At the MACE-MPA-0 (machine-learned potential) level, the (100) surface of Ga2InAsSb2 in I-4m2 (5.5 Å film) shows an E_surf of 0.2 J m-2.
At the DFT-PBEsol level, Ge2 Se2 Sn1 Te1 in P3m1 (remark: doubtful) shows a directionally averaged hole effective mass (harmonic mean) of 0.236 m_0.
At the PBE+D3(BJ) level, a (110) slab of chalcopyrite CuTlSe2 (6.2 Å slab) shows a VBM depth below vacuum of 4.9 eV.
At the DFT-PBEsol level, Pt1 Se2 Te2 Zr1 in Pm (remark: doubtful: it includes the strain energy of another functional's geometry) shows an enthalpy of formation of -0.8 eV per atom.
According to SevenNet-l3i5 (machine-learned potential), NaBO2 in P21/c has a bulk modulus of 38 GPa.
According to HSE06@PBE, a (110) slab of Ge1 Te4 Zr1 in Cmc21 (7.7 Å slab) has an electron affinity of 3.9 eV.
At the DFT-PBEsol level, a (110) film of Hf1 Ru1 (t ≈ 9 Å, outermost Hf atoms replaced with Al) shows a calculated energy gap of 0.0 eV.
At the DFT-PBEsol level, a (11-20) slab of Mg1 Se2 Zn1 in P3m1 (10.2 Å slab) shows a calculated energy gap of 2.3 eV.
According to DFT-PBEsol, indium bismuthide in Immm has an electronic DOS in a window of about ±0.4 eV centered on the Fermi energy of 0.480 states/eV per atom.
According to DFT-r2SCAN, a (001) slab of Al2 Ga2 Ge1 O8 in C2/m (7.6 Å slab) has an electron affinity of 5.0 eV.
At the DFT-r2SCAN level, Ba2SrHf2TiO9 in Cmmm shows an average volume per atom of 14 Å³/atom.
According to DFT-PBE, Ge3 N8 Si3 in R-3m has a directionally averaged hole effective mass (harmonic mean) of 0.654 m_0, a Hill shear modulus of 200.9 GPa, a polycrystalline Young's modulus (Hill) of 477.3 GPa, an elastic stiffness c11 of 563.5 GPa, an elastic stiffness c12 of 123.4 GPa and an elastic stiffness c13 of 79.68 GPa.
According to MACE-MPA-0 (machine-learned potential), B6 Mn1 Ti2 in R-3m has an enthalpy of formation of -0.8 eV per atom.
At the SevenNet-l3i5+D3(BJ) (machine-learned potential) level, In5GaSb3As3 in Cm shows a bulk modulus of 48 GPa.
According to DFT-PBE, a sheet of In2 S1 Te1 (remark: doubtful) has a VBM depth below vacuum of 5.6 eV.
According to DFT-PBE, Sr2RuSnO6 in I4/m (remark: not the ground state) has an average volume per atom of 13 Å³/atom.
At the PET-MAD-S 1.6+D3(BJ) (machine-learned potential) level, a sheet of brucite (MgH2O2) (number of layers: 2) shows a cleavage energy of 0.6 J m-2.
According to MACE-MPA-0+D3(BJ) (machine-learned potential), Ge1 O7 Sc2 Si1 in Cm has a Hill shear modulus of 58.99 GPa, a polycrystalline Young's modulus (Hill) of 156.2 GPa, a Poisson's ratio (Voigt–Reuss–Hill average) of 0.324, an isotropic aggregate VP of 7.757 km/s, a shear sound speed (polycrystalline) of 3.958 km/s and a θD^el of 574.6 K.
According to DFT-PBE, a neutral P interstitial in Al1 Ga4 P5 in Cm (30-atom cell, chemical potentials of the pure elements) has a defect formation energy of 3.2 eV.
At the r2SCAN+D3(BJ) level, a sheet of α-mercury(II) iodide (number of layers: 2) shows a CBM effective mass of 0.31 m_0.
At the DFT-r2SCAN level, a (100) slab of As2 Fe1 Mo1 in Pmn21 (10.0 Å slab) shows a magnetization M of 0.7 μ_B/atom.
According to DFT-PBE, NaSn2As2 in C2/m has a lattice constant a of 7.044 Å, a lattice constant b of 4.072 Å, a c-axis length of 9.641 Å, a density ρ of 5.083 g/cc, an average nearest-neighbor distance of 2.800 Å and an average nearest-neighbor distance around Na (CN = 6) of 3.122 Å.
At the PBE+D3(BJ) level, Bi2 S1 Sb2 Se2 Te3 in Pm shows an enthalpy of formation of -0.2 eV per atom.
According to DFT-r2SCAN, a (11-20) slab of As1 Ce2 N1 in R-3m (7.5 Å slab) has a calculated energy gap of 0.0 eV.